Computed values

formula & symmetry & system & method & result & lab value \\
\hline
arsenopyrite-type OsAsS & - & temperature: 300 & HSE06 & lattice thermal conductivity along c at 300 K by the Boltzmann equation in HSE06 49.39 W/(m K) & - \\
ZrMo2O8 & C2/c & temperature: 300 & HSE06+D3 & lattice thermal conductivity along c at 300 K by the Boltzmann equation in HSE06 9.63 W/(m K) & - \\
Co3InSnS2 & R-3m & temperature: 300 & HSE06 & lattice thermal conductivity along c at 300 K by the Boltzmann equation in HSE06 4.44 W/(m K) & - \\
triclinic ordered ReSe0.5S1.5 & P-1 & temperature: 300 & HSE06+D3 & lattice thermal conductivity along c at 300 K by the Boltzmann equation in HSE06 11.98 W/(m K) & - \\
delafossite CuScO2 & R-3m & temperature: 300 & HSE06 & lattice thermal conductivity along c at 300 K by the Boltzmann equation in HSE06 47.16 W/(m K) & - \\
orthorhombic TiGeO4 & Cmmm & temperature: 300 & HSE06 & lattice thermal conductivity along c at 300 K by the Boltzmann equation in HSE06 27.27 W/(m K) & - \\
chalcopyrite AgInTe2 & - & temperature: 300 & HSE06 & lattice thermal conductivity along c at 300 K by the Boltzmann equation in HSE06 2.40 W/(m K) & thermal conductivity 1.55 W/(m K) (chalcopyrite) \\
monoclinic Ba2TiO4 & - & temperature: 300 & HSE06 & lattice thermal conductivity along c at 300 K by the Boltzmann equation in HSE06 0.95 W/(m K) & - \\
trigonal Pt2SiS6 & P-31m & temperature: 300 & HSE06+D3 & lattice thermal conductivity along c at 300 K by the Boltzmann equation in HSE06 5.97 W/(m K) & - \\
tetragonal Ag2CuSbS4 & I-42m & temperature: 300 & HSE06 & lattice thermal conductivity along c at 300 K by the Boltzmann equation in HSE06 0.96 W/(m K) & - \\
zinc-blende GaP & F-43m & temperature: 300 & HSE06 & lattice thermal conductivity along c at 300 K by the Boltzmann equation in HSE06 106.84 W/(m K) & thermal conductivity 75.2 W/(m K) (cubic, 298 K) \\
monoclinic CaCo2GeO6 & C2/m & temperature: 300 & HSE06 & lattice thermal conductivity along c at 300 K by the Boltzmann equation in HSE06 8.55 W/(m K) & - \\
tetragonal ZnGeTeO6 & P42nm & temperature: 300 & HSE06 & lattice thermal conductivity along c at 300 K by the Boltzmann equation in HSE06 16.59 W/(m K) & - \\
tetragonal ZrO2 & P42/nmc & temperature: 300, grain: 20 & HSE06 & lattice thermal conductivity along c at 300 K by the Boltzmann equation in HSE06 3.81 W/(m K) & thermal conductivity 3 W/(m K) (tetragonal, ceramic, yttria-stabilised (Y-TZP)) \\
LiIrMo3O8 & P63mc & temperature: 300 & HSE06 & lattice thermal conductivity along c at 300 K by the Boltzmann equation in HSE06 23.68 W/(m K) & - \\
monoclinic Ra2TiO4 & P21/c & temperature: 300 & HSE06 & lattice thermal conductivity along c at 300 K by the Boltzmann equation in HSE06 0.75 W/(m K) & - \\
triclinic HfB2O5 & P1 & temperature: 300 & HSE06 & lattice thermal conductivity along c at 300 K by the Boltzmann equation in HSE06 20.82 W/(m K) & - \\
normal spinel MgGa2O4 & - & temperature: 300 & HSE06 & lattice thermal conductivity along c at 300 K by the Boltzmann equation in HSE06 22.27 W/(m K) & thermal conductivity 16.26 W/(m K) (spinel, single crystal, 298 K) \\
orthorhombic Si2ON2 & Pbcn & temperature: 300 & HSE06 & lattice thermal conductivity along c at 300 K by the Boltzmann equation in HSE06 79.27 W/(m K) & - \\
monoclinic Cs4Cu2Cd5S8 & C2 & temperature: 300 & HSE06 & lattice thermal conductivity along c at 300 K by the Boltzmann equation in HSE06 0.29 W/(m K) & - \\
Na2O & Fm-3m & temperature: 300, grain: 20 & HSE06 & lattice thermal conductivity along c at 300 K by the Boltzmann equation in HSE06 9.18 W/(m K) & - \\
monoclinic Sr2CeHfO6 & P21/c & temperature: 300 & HSE06 & lattice thermal conductivity along c at 300 K by the Boltzmann equation in HSE06 3.25 W/(m K) & - \\
scheelite-type LuVO4 & - & temperature: 300 & HSE06 & lattice thermal conductivity along c at 300 K by the Boltzmann equation in HSE06 4.57 W/(m K) & LuVO4 (zircon type, I41/amd): thermal conductivity 9.77 W/(m K) (along c) \\
PbCu2O2 & C2/c & temperature: 300 & HSE06 & lattice thermal conductivity along c at 300 K by the Boltzmann equation in HSE06 3.00 W/(m K) & - \\
rhombohedral Y2O3 & R-3c & temperature: 300 & HSE06 & lattice thermal conductivity along c at 300 K by the Boltzmann equation in HSE06 12.50 W/(m K) & Y2O3 (bixbyite, Ia-3): thermal conductivity 13 W/(m K) (300 K) \\
monoclinic BaPbLa2Ga2O8 & P21 & temperature: 300 & HSE06 & lattice thermal conductivity along c at 300 K by the Boltzmann equation in HSE06 1.08 W/(m K) & - \\
NaCuO2 & C2/m & temperature: 300 & HSE06 & lattice thermal conductivity along c at 300 K by the Boltzmann equation in HSE06 5.18 W/(m K) & - \\
Mg2SeS & P-4m2 & temperature: 300 & HSE06 & lattice thermal conductivity along c at 300 K by the Boltzmann equation in HSE06 17.35 W/(m K) & - \\
tetragonal Si3C2S2 & P-4m2 & temperature: 300 & HSE06+D3 & lattice thermal conductivity along c at 300 K by the Boltzmann equation in HSE06 6.39 W/(m K) & - \\
hexagonal HgW6O18 & P6 & temperature: 300 & HSE06 & lattice thermal conductivity along c at 300 K by the Boltzmann equation in HSE06 8.75 W/(m K) & - \\
cubic Mg6GeO8 & Fm-3m & temperature: 300 & HSE06 & lattice thermal conductivity along c at 300 K by the Boltzmann equation in HSE06 13.77 W/(m K); rise in the lattice thermal conductivity in HSE06 at 300 K with one isotope of each element 2.6 % & - \\
monoclinic La3YW4B16 & Pm & temperature: 300 & HSE06 & lattice thermal conductivity along c at 300 K by the Boltzmann equation in HSE06 25.33 W/(m K) & - \\